MnCu3 (R-3m) by PBEsol (remark: not the ground state) => formation energy 0.21 eV/atom
LaHfP2 (R-3m), on the lattice of SrHfP2 by HSE06 => density of states within about 0.2 eV of the Fermi level 0.330 states/eV per atom, mean Fermi velocity 7.467 10⁵ m/s